First-principles data

## 3C-SiC (F-43m), vacancy of Si, 3C polytype, charge +1, spin 1/2, about C2v symmetry, nucleus: C with 4 Si at 1.89 to 1.90 Å, 5.43 Å from the atom with the most spin, mean of 4 alike
PBEsol on HSE06 geometries results
remark: a lower, rearranged state exists; the state is in doubt; may be spin-contaminated
A_iso(¹³C): -2.50 MHz
b(¹³C) (where A∥ = a + 2b): -0.93 MHz
net spin within the atom's Voronoi cell: -0.009 electrons